Simulation summary

Within B3LYP-D4/C-PCM with 12 explicit outer waters, the aqueous species Cu(SO3)(H2O)2⁻ (trigonal planar, singlet, ligand bound by 1 S; ligand, in any protonation state: sulfite) is found to have a mean Cu–S_ligand bond distance of 2.201 angstrom, a ⟨r(Cu–OH2)⟩ of 2.079 angstrom, a number of hydrogen bonds accepted from the solute by outer-shell water molecules of 2 and a number of H-bonds accepted by the solute from the outer waters of 7.